formula	symmetry	case	method	remark	result	observed
CaSi	Pnma	-	DFT (r2SCAN)	-	average QTAIM charge of Ca 1.33 e; average QTAIM charge of Si -1.33 e	-
ordered HgTe0.5Se0.5	I-42d	-	r²SCAN+rVV10	-	number of electrons in occupied 5d states per Hg atom 10; centre of gravity of the occupied Hg 5d states with respect to the Fermi energy -6.92 eV; number of electrons in occupied 5s states per Te atom 1.9; centre of gravity of the occupied Te 5s states with respect to the Fermi energy -11.28 eV; number of electrons in occupied 5p states per Te atom 4.8; centre of gravity of the occupied Te 5p states with respect to the Fermi energy -2.38 eV	-
Ba2PtZn7	P-4m2	-	DFT (r2SCAN)	-	number of electrons in occupied 5p states per Ba atom 6.0; centre of gravity of the occupied Ba 5p states with respect to the Fermi energy -13.53 eV; number of electrons in occupied 5d states per Pt atom 9.5; centre of gravity of the occupied Pt 5d states with respect to the Fermi energy -2.91 eV; number of electrons in occupied 3d states per Zn atom 10; centre of gravity of the occupied Zn 3d states with respect to the Fermi energy -7.37 eV	-
dysprosia	Ia-3	-	hybrid DFT (HSE06)	4f levels left out	calculated E_gap 5.48 eV	band gap 4.8 eV
Zn2Cr2O7	Cm	-	r²SCAN+U	-	shear modulus 39.4 GPa; modulus of elasticity in tension 106 GPa; ν 0.34; D_calc 4.33 g/cm^3; incompressibility K 102 GPa; A^U 0.76	-
La3NiAg	C2/m	-	DFT (r2SCAN)	-	magnetic moment at the Ni site 0.04 μB	-
ZrAu6Al2	P-3m1	-	DFT (r2SCAN)	-	E_f -0.35 eV/atom	-
Li6MnV3(PO4)6	P1	-	r²SCAN+U	-	E_f -2.57 eV/atom	-
Ag2ZnCoF6	P21/c	-	r²SCAN+U	-	mean Bader atomic volume of silver 17.9 Å3; mean Bader atomic volume of zinc 8.2 Å3; mean Bader atomic volume of cobalt 8.8 Å3; mean Bader atomic volume of fluorine 12.0 Å3	-
SrIr2SnSb	P4/nmm	121Sb Mössbauer effect	DFT (r2SCAN)	-	Sb Mössbauer shift δ (w.r.t. InSb) 2.32 mm/s; quadrupolar coupling constant at the Sb nucleus 3.55 mm/s; EFG tensor eigenvalue V_zz for Sb -8.11 ×10²¹ V/m²; (V_xx − V_yy)/V_zz at the Sb site 0.00	-
KMo2(P2O7)2	P-1	-	r²SCAN+U	-	density of states effective mass for electrons 7.5 m₀; electron effective density of states (Nc) at room temperature 5.1e+20 cm^-3; CB1–CB2 separation within the CBM spin channel 1.14 eV; effective mass of a hole (m*_h) 7.9 m₀; effective hole mass for density of states calculations 6.8 m₀; valence band effective density of states N_v at room temperature 4.5e+20 cm^-3	-
Rb2PuBr2Cl4	C2/m	-	r²SCAN+U	-	magnetic moment at the Pu site 3.88 μB; magnetic moment at the Br site -0.03 μB	-